Simulation summary

Q: What does rev-vdW-DF2 give for the reaction Ru(Me-amd)2(CO)2* → Ru(Me-amd)(CO)2* + Me-amd* on Ru(0001) precovered with 5.0 H per nm² (1.59 nm² cell, Me-amd: N,N'-dimethylacetamidinate) (remark: this method missed its lab check on clean surfaces' barriers; the search may have missed a lower arrangement of the layer; DFT didn't follow the whole path)?
A: The energy barrier for the surface reaction from the adsorbed initial state is 0.22 eV and the E<sub>a</sub>,app (from the gas-phase reactant) is -3.40 eV.

Q: What does rev-vdW-DF2 give for Mo(OH)Cl<sub>4</sub>(ads) → MoOCl<sub>4</sub>(ads) + H(ads) on the Mo(111) surface (remark: this method missed its lab check; only an estimate, as no saddle converged; a reactant or product has no intact minimum; further bonds break past the saddle)?
A: The energy barrier for the surface reaction from the adsorbed initial state is 1.29 eV.

Task: estimate the r²SCAN+rVV10//rev-vdW-DF2 result for CH<sub>3</sub>CHC(ads) → CH<sub>2</sub>CHC(ads) + H(ads) on the Rh(111) surface (remark: the same calculation in rev-vdW-DF2 missed its lab check; the slab's lower magnetic state isn't used).
Answer: energy barrier for the surface reaction from the adsorbed initial state 0.68 eV